First-principles data

- HfGeN2 (space group P4/nmm): MACE-MPA-0 (machine-learned potential) wavenumber of the lowest-lying optical phonon at the Brillouin zone centre (negative if imaginary) -210.8 cm-1
- HgS (space group P3_121): PBE+D3(BJ) calculated bandgap 0.00 eV [measured: band gap 2.0 eV (α (cinnabar, hexagonal))]